Simulation summary

crystal; space group; case; theory; remark; V/N [Å^3/atom]
FeIr6Cu; P4/mmm, No. 123; uniaxial strain ε = -1.2% along [110]; SOGGA; doubtful; 13
Sn2Cd2Se3Te; C2/m, No. 12; 1.5 GPa; PBEsol; -; 25
TiFe4Ir; F-43m, No. 216; -; rVV10; -; 13
ZnNi5; P6/mmm, No. 191; -; PET-OMat-S (machine-learned potential); -; 12